First-principles data

CF2 adsorbed on α-cristobalite SiO2(101) with 4.9 F per nm² (coverage 0.61 per nm², intact) was studied in ωB97M-V//r2SCAN+rVV10 (remark: not checked against measurements; at best metastable, as a reacted form is lower in r2SCAN+rVV10), where its adsorption energy (negative if bound) equals -0.23 eV.